The reaction O-H* + Hf(OiPr)4 → O-Hf(OiPr)3* + iPrOH (Hf(OiPr)4 = tetraisopropoxohafnium) at a full inhibitor layer of (dimethylamino)trimethylsilane (bound by SiMe3(NMe2) + H* → SiC3H9* + C2H7N; 2.5 per nm²) on a-HfO2 slab with 6.7 surface OH per nm² (lateral cell area 1.19 nm², under 10 Pa of gas) was studied in transition-state theory on optB88-vdW//r2SCAN+rVV10 (remark: not checked against measurements; a surface atom is drawn up, over an unknown barrier; crowded by its periodic images; from a constrained structure, not a true saddle; one patch of a glass that a learned potential made; the top may be a constrained point on the way into the layer; with estimated vibrations), where its log10 of the net rate per site in s⁻¹, ignoring competing reactions (150 °C) equals -2.4, its log10 of the net rate per site in s⁻¹, ignoring competing reactions (250 °C) equals -2.4 and its log10 of the net rate per site in s⁻¹, ignoring competing reactions (350 °C) equals -2.7.
Within r2SCAN+rVV10, the reaction Ru(tmm)(CO)3 → C7H5O3Ru* + H* (by C-H scission; Ru(tmm)(CO)3 = tricarbonyl(trimethylenemethane)ruthenium) at a full inhibitor layer of phenylphosphonic acid (bound by PhPO3H2 → PC6H6O3* + ½ H2; 1.9 per nm²) on bare Ru(0001) surface (1.57 nm² periodic slab model) (remark: not checked against measurements; the inhibitors move aside, over an unknown barrier) is found to have a reaction energy (from the separated reactants to the adsorbed products) of 0.57 eV.
The reaction [C4H9S]* + Co(CO)3(NO) → [C4H9S]Co(CO)2(NO)* + CO at a full inhibitor layer of butanethiol (bound by BuSH → C4H9S* + ½ H2; 6.1 per nm²), less one molecule per cell, on bare Cu(111) surface (lateral cell area 1.48 nm², under 10 Pa of gas) was studied in transition-state theory on r2SCAN+rVV10 (remark: not checked against measurements; the top may be a constrained point on the way into the layer; with estimated vibrations), where its Arrhenius activation energy of the reaction from the adsorbed state (250 °C) equals 1.01 eV, its log10 of the prefactor of the reaction from the adsorbed state in s⁻¹ (250 °C) equals 12.5, its log10 of the rate constant of the reaction from the adsorbed state in s⁻¹ (250 °C) equals 2.8, its log10 of the reverse rate constant in s⁻¹ (250 °C) equals 12.2 and its log10 of the reaction probability per collision (250 °C) equals -10.3.
The reaction Ge-H* + Ru(EtCp)2 → Ge-Ru(EtCp)* + EtCpH (Ru(EtCp)2 = bis(ethylcyclopentadienyl)ruthenium) on Si0.5Ge0.5(100)-(2×1) with the dangling bond of each dimer atom saturated by one H (lateral cell area 1.22 nm², under 10 Pa of gas) was studied in transition-state theory on optB88-vdW//r2SCAN+rVV10 (remark: not checked against measurements; one random arrangement of the alloy), where its Arrhenius activation energy of desorption of the gaseous product (250 °C) equals 1.26 eV and its log10 of the rate constant of desorption of the gaseous product in s⁻¹ (250 °C) equals 7.5.
The reaction MoO2Cl2 → MoO2Cl* + Cl* on (2×1)-O/Mo(110) with 1/2 ML of O at 3-fold sites (1.12 nm² periodic slab model) was studied in rev-vdW-DF2//r2SCAN+rVV10 (remark: r2SCAN+rVV10 missed its lab check on barriers; a lower path may exist; its electronic state is in doubt; other bonds change too; the path was followed in a higher electronic state), where its transition-state energy (relative to the separated reactants) equals -1.70 eV.
Within transition-state theory on optB88-vdW//r2SCAN+rVV10, the reaction [C8H17O3P]H* + Hf(NMe2)4 → [C8H17O3P]Hf(NMe2)3* + HNMe2 (Hf(NMe2)4 = tetrakis(dimethylamido)hafnium) at a full inhibitor layer of octylphosphonic acid (bound by OctPO3H2 + NH2* → PC8H18O3* + NH3; 4.3 per nm²), less one molecule per cell, on amorphous Si3N4 with 4.3 NH2 and 4.3 NH per 100 Å² of surface (lateral cell area 1.16 nm², under 10 Pa of gas) (remark: not checked against measurements; its edge-sharing tetrahedra may be unusually reactive; one patch of a glass that a learned potential made; the reference layer relaxed to a lower form; the slab has a lower form; with estimated vibrations) is found to have a Arrhenius activation energy of desorption of the gaseous product (250 °C) of 0.64 eV and a log10 of the rate constant of desorption of the gaseous product in s⁻¹ (250 °C) of 12.0.
The reaction [CHO2]* + Mo(CO)6 → [CHO2]Mo(CO)5* + CO at a full inhibitor layer of HCOOH (bound by HCOOH → CHO2* + ½ H2; 5.6 per nm²) on clean (100)-oriented TiN surface (lateral cell area 1.78 nm², under 10 Pa of gas) was studied in transition-state theory on optB88-vdW//r2SCAN+rVV10 (remark: not checked against measurements; from a constrained structure, not a true saddle; with estimated vibrations), where its log10 of the reverse rate constant in s⁻¹ (250 °C) equals 6.0 and its log10 of the reaction probability per collision (250 °C) equals -19.4.
The reaction Ru(tmm)(CO)3 → Ru(tmm)(CO)2* + CO (Ru(tmm)(CO)3 = tricarbonyl(trimethylenemethane)ruthenium) at a full inhibitor layer of octylphosphonic acid (bound by OctPO3H2 + OH* → PC8H18O3* + H2O; 4.1 per nm²), less one molecule per cell, on a-SiO2 slab with 4.1 surface OH per nm² (1.45 nm² periodic slab model) was studied in r2SCAN+rVV10 (remark: not checked against measurements; one patch of a glass that a learned potential made; the reference layer relaxed to a lower form; the slab has a lower form), where its reaction energy (from the separated reactants to the adsorbed products) equals 1.61 eV.
The reaction W(CO)6 → W(CO)5* + CO* at a full inhibitor layer of aniline (bound by aniline → C6H6N* + ½ H2; 2.7 per nm²), less one molecule per cell, on bare W(110) surface (lateral cell area 1.48 nm², under 10 Pa of gas) was studied in transition-state theory on rev-vdW-DF2//r2SCAN+rVV10 (remark: not checked against measurements; from a constrained structure, not a true saddle; the top may be a constrained point on the way into the layer; with estimated vibrations), where its log10 of the reaction probability per collision (250 °C) equals -2.0.
Within r2SCAN+rVV10, the reaction Ge-H* + HfCl4 → Ge-Cl* + HfHCl3 on Ge(100)-2×1:H, with a single H on every dimer atom (1.28 nm² periodic slab model) is found to have a Ge-Cl distance at the transition state (a bond that the reaction forms) of 2.43 Å, a Hf-H distance at the transition state (a bond that the reaction forms) of 1.88 Å, a Ge-H distance at the transition state (a bond that the reaction breaks) of 2.07 Å, a Hf-Cl distance at the transition state (a bond that the reaction breaks) of 2.57 Å, a lower bound on the transition state's imaginary frequency of 52 cm-1 and a zero-point correction to the transition-state energy (relative to the separated reactants) of -0.01 eV.
The reaction Mo(cht)(CO)3 → Mo(cht)(CO)2* + CO (Mo(cht)(CO)3 = tricarbonyl(cycloheptatriene)molybdenum) on hydroxylated m-ZrO2(-111) with 4.5 bridging OH/nm² (1.33 nm² periodic slab model) was studied in rev-vdW-DF2//r2SCAN+rVV10 (remark: not checked against measurements), where its reaction energy (from the separated reactants to the adsorbed products) equals 0.04 eV, its reaction energy (from the separated reactants to the separated products) equals 0.24 eV and its desorption energy of the gaseous product equals 0.20 eV.
Tetrakis(tert-butoxo)hafnium adsorbed on a-InGaZnO4 slab with 6.9 surface OH per nm² (2.33 nm² periodic slab model) was studied in rev-vdW-DF2//r2SCAN+rVV10 (remark: not checked against measurements; includes a rearrangement of the surface; one patch of a glass that a learned potential made; the adsorbed molecule has a nearly broken bond; the slab has a lower form), where its molecular adsorption energy (negative if bound) equals -2.28 eV.